First-principles data

gaseous BMe3(PMe3) (name: trimethyl(trimethylphosphine)boron) was studied in binary-encounter-Bethe (BEB) theory on Hartree-Fock orbitals with an ωB97M-V threshold (remark: not checked against measurements), where its energy of the electron-impact ionisation cross-section maximum equals 72 eV.
Within HSE, Al on Ga's site next to Be on Ga's site in β-Ga2O3 (space group C2/m) (charge 0, spin 1/2, on the Ga site with 4 O at a mean 1.84 Å and the Ga site with 6 O at a mean 2.00 Å, about C1 symmetry, nucleus: Ga with 6 O at 1.92 to 2.08 Å, 2.08 Å from the atom with the most spin, the lower in isotropic coupling's size of 2 such) (remark: the isotropic part lacks core polarization) is found to have a ⁶⁹Ga isotropic hyperfine coupling of -51.8 MHz and a ⁶⁹Ga anisotropic hyperfine parameter b (A∥ = a + 2b) of -0.91 MHz.